Task: estimate the DFT-r2SCAN result for Al₂GeNi₅ [I4/mmm].
Answer: occupation n_3d per Ni atom 8.9, normalized first moment of the occupied Ni 3d projected density of states about E_F -2.17 eV, occupation n_3p per Al atom 2.5, normalized first moment of the occupied Al 3p projected density of states about E_F -4.70 eV, occupation n_4s per Ge atom 1.5 and normalized first moment of the occupied Ge 4s projected density of states about E_F -9.81 eV

Q: What does r²SCAN+rVV10 give for Au₃Bi₄ [C2/m]?
A: The R at λ = 450 nm is 78 %, the R at λ = 550 nm is 80 %, the R at λ = 633 nm is 78 % and the R at λ = 650 nm is 78 %.

Task: estimate the DFT-r2SCAN result for Au₂BaGa₃ [P6/mmm].
Answer: occupation n_4p per Ga atom 2.4 and normalized first moment of the occupied Ga 4p projected density of states about E_F -3.34 eV

Task: estimate the DFT-r2SCAN result for Ge₃Ir₂Mg₂ [C2/m].
Answer: volume-normalized absorption cross section of a small nanosphere in water (400–700 nm) 15 μm²/μm³ and volume-normalized absorption cross section of a small nanosphere in water (700–1350 nm) 7.0 μm²/μm³

Q: What does r²SCAN+rVV10 give for Mg2Al2Te2S3 [P-3m1]?
A: The bulk modulus divided by modulus of rigidity is 1.69, the longitudinal elastic wave velocity (v_l) is 4.32 km/s, the shear wave velocity is 2.48 km/s, the average sound velocity is 2.76 km/s, the T_Debye is 285 K and the κ_min is 0.62 W/(m K).

Q: What does r²SCAN+rVV10 give for CsOSe₂U [P2₁/m]?
A: The occupation n_2p per O atom is 4.4, the occupied O 2p band centre relative to the VBM is -3.71 eV, the occupation n_4p per Se atom is 4.5 and the occupied Se 4p band centre relative to the VBM is -1.72 eV.

Task: estimate the DFT-r2SCAN result for Cs₃O₈RbTc₂ [C2/m].
Answer: d_NN(Tc–O) 1.75 angstrom, d_NN(Rb–O) 2.78 angstrom and d_NN(Cs–O) 2.88 angstrom

Q: What does DFT-r2SCAN give for K2In2RuO6 [C2/m]?
A: The mean net atomic charge of K from Bader analysis is 0.85 e, the mean net atomic charge of In from Bader analysis is 1.87 e, the mean net atomic charge of Ru from Bader analysis is 1.83 e and the mean net atomic charge of O from Bader analysis is -1.21 e.

Task: estimate the DFT-r2SCAN result for InRh₈Sb₂ [Immm].
Answer: ħω_p (intraband, unscreened) 2.45 eV, minimum unscreened ħω_p over polarizations 2.30 eV, lowest plasmon frequency 18.10 eV, −Re(ε)/Im(ε) at a wavelength of 633 nm 0.39, solar absorptance at zero transmittance 33 % and visible transmittance T_vis at a film thickness of 10 nm 17 %

Q: What does r²SCAN+U give for CoMnO₆Pt [P3̄1c]?
A: The d_NN(Co–O) is 1.88 angstrom, the d_NN(Mn–O) is 1.93 angstrom and the d_NN(Pt–O) is 1.97 angstrom.

Q: What does GW (G0W0 from r²SCAN) give for Ca3MoO6 [P21/c]?
A: The computed smallest direct band-gap energy E_g,dir is 4.50 eV, the Z(VBM) is 0.73, the spectral weight of the quasiparticle peak at the CBM is 0.78, the computed band gap including spin-orbit coupling is 4.26 eV and the computed SOC-corrected minimum direct gap is 4.49 eV.

Task: estimate the DFT-r2SCAN result for Sc₃Sn₂Zr [P4̄m2].
Answer: electric field gradient V_zz at Zr -3.72 ×10²¹ V/m², Zr quadrupolar asymmetry parameter η_Q 0.09, magnitude of the Zr quadrupole coupling constant 15.8 MHz, highest NQR transition frequency for Zr 4.74 MHz, electric field gradient V_zz at Sn -1.86 ×10²¹ V/m² and Sn quadrupolar asymmetry parameter η_Q 0.47